First-principles data

Compound	System	Theory	Remark	Au 4f7/2 binding energy (referenced to the Fermi level, calibrated to one measured line) [eV]	EB(Au 4f7/2) − EB(substrate Au 4f7/2) [eV]
pristine gold (111) substrate	surface Au atom (bonded to 9 Au, and to Cl of the adsorbate; level with the adsorbate-free surface's top heavy atom; one of 3 alike) beside the adsorbed product of the step TiCl4 → TiCl3* + Cl*, θ = 0.86 nm⁻²	RPBE ΔSCF on r2SCAN+rVV10 geometries	its lab check passed, but had no case like this; the real surface's full reconstruction is left out; the product may have lower forms	83.54	-0.40